Calculations on initially bare Ir(111), after adsorbing 5.2 H per nm² (0.76 nm² cell) with r²SCAN+rVV10 (remark: from a provisional projection) yield an ICOHP(H-Ir), mean for added H bonded to 1 Ir of -3.77 eV and a mean BO(H–Ir) by ICOBI, added H bonded to 1 Ir of 0.63.